Simulation summary

[r²SCAN] C3 Hf1 Nb1 Ti1 (110) (space group I4mm), t_film = 4.5 Å: γ_surf = 1.9 J/m2